{"compound": "MgZnO2", "space_group": "Pmc21", "method": "PBE+D4", "theoretical largest energy gap near the Fermi level [eV]": 1.914, "theoretical energy gap between occupied and unoccupied states [eV]": 1.914, "experiment": "Mg0.5Zn0.5O (alloy): band gap = 4.5 eV (film, metastable solid solution)"}
{"compound": "Ta2VC3", "space_group": "Immm", "system": "(010) surface, 6.5 Å film", "method": "PBE", "remark": "doubtful: it includes the strain energy of another functional's geometry", "surface energy γ [J m⁻²]": 1.48}
{"compound": "TaSiC2", "space_group": "P63mc, No. 186", "system": "neutral Si-on-C antisite defect (SiC) (3-fold site), pure-element reservoirs, 32-atom supercell", "method": "PBE", "formation energy [eV]": 1.71}
{"compound": "CoNi2Si6", "space_group": "Immm", "system": "Al substituting for Si (next to 2 Co and 2 Ni), 1 in 24", "method": "r2SCAN+SOC", "density of states N(E) averaged over approximately E_F ± 0.4 eV [states/eV per atom]": 0.149}
{"compound": "L10 NiCu(110) surface", "system": "10.6 Å slab", "method": "PBE", "remark": "doubtful", "density of states N(E) averaged over approximately E_F ± 0.2 eV [states/eV per atom]": 1.428}
{"compound": "ordered MgS0.5Se0.5", "space_group": "P3m1, No. 156", "method": "HSEsol", "theoretical largest energy gap near the Fermi level [eV]": 3.680, "theoretical energy gap between occupied and unoccupied states [eV]": 3.680}
{"compound": "Ba2ZrNbO6", "space_group": "P4/mmm, No. 123", "method": "PBE", "unit-cell parameter a [Å]": 4.171, "lattice constant c [Å]": 8.365}
{"compound": "θ-Al2O3", "space_group": "C2/m", "system": "(001) surface, 16.4 Å film", "method": "rigid-ion Morse (force field)", "surface energy γ [J m⁻²]": 2.47, "experiment": "Al2O3 (phase not stated): mean surface energy = 0.905 J/m² (face)"}
{"compound": "ordered Ga0.75Al0.25As", "space_group": "I222, No. 23", "system": "substitutional Sn on the Al site (SnAl), +0.5% biaxial strain in the (100) plane, 1/4 doping", "method": "SCAN", "remark": "doubtful: it includes the strain energy of another functional's geometry", "substitution energy E_sub [eV]": 1.94}
{"compound": "ScGaGeSiO7", "space_group": "P1, No. 1", "system": "neutral O-site vacancy (VO) (site 5 of 7), pure-element reservoirs, 33-atom supercell", "method": "LDA", "remark": "doubtful: it includes the strain energy of another functional's geometry", "formation energy [eV]": 4.32}
{"compound": "Li2La2Si2Ge", "space_group": "Cmc21, No. 36", "method": "PET-MAD-S 1.6 (machine-learned potential)", "enthalpy of formation [eV per atom]": -0.71}
{"compound": "B2CTe", "space_group": "R3m", "system": "sheet, 2 layers", "method": "rVV10", "cleavage energy [J m⁻²]": 0.69}
{"compound": "Ga3PAs2", "space_group": "P3m1", "system": "(11-20) surface, 5.9 Å film", "method": "PBE", "electron affinity [eV]": 4.73}
{"compound": "Ta3WMo2", "space_group": "Amm2, No. 38", "method": "PBEsol", "density of states N(E) averaged over approximately E_F ± 0.2 eV [states/eV per atom]": 0.660}
{"compound": "TaNb2N3", "space_group": "R32, No. 155", "system": "substitutional C on the N site (CN), -1% biaxial strain in the (0001) plane, 1/12 doping", "method": "PBE", "remark": "doubtful: it includes the strain energy of another functional's geometry", "substitution energy E_sub [eV]": 1.58}
{"compound": "Pb3HgSeTe3", "space_group": "Amm2", "system": "(010) surface, 12.1 Å film", "method": "PBEsol", "surface energy γ [J m⁻²]": 0.30}
{"compound": "α-bismuth triborate", "system": "neutral O-site vacancy (VO) (site 2 of 3), calculated in a cell of 30 atoms", "method": "r2SCAN", "maximum host-atom displacement Δr_max [Å]": 0.564}
{"compound": "RbAlHf2S4O2", "space_group": "Cmmm, No. 65", "method": "PBE", "enthalpy of formation [eV per atom]": -1.76}
{"compound": "InSbSe3", "space_group": "R3m, No. 160", "system": "2D slab, number of layers: 1", "method": "HSE06", "theoretical E_gap [eV]": 1.23, "experiment": "bulk InSbSe3 (α, orthorhombic): band gap = 1.1 eV"}
{"compound": "Ta2NbSi6(001) surface", "space_group": "C222, No. 21", "system": "13.2 Å slab", "method": "PBE", "surface energy γ [J m⁻²]": 2.39}
{"compound": "ordered Al0.25Ga0.75Te0.5Se0.5", "space_group": "P3m1, No. 156", "method": "LDA", "mean atomic volume [A^3/atom]": 26.2}
{"compound": "ordered Sc0.5In0.5N", "space_group": "R-3m, No. 166", "method": "PBE", "remark": "without LO-TO splitting", "highest-frequency Γ mode without LO–TO splitting [cm^-1]": 565}
{"compound": "In4PAs3", "space_group": "Cmm2", "system": "neutral P vacancy, 32-atom cell", "method": "r2SCAN+D3(BJ)", "theoretical largest energy gap near the Fermi level [eV]": 0.729, "theoretical energy gap between occupied and unoccupied states [eV]": 0.000}
{"compound": "D022 tantalum trialuminide(100) surface", "space_group": "I4/mmm, No. 139", "system": "5.8 Å slab", "method": "PET-OMat-S (machine-learned potential)", "surface energy γ [J m⁻²]": 1.97}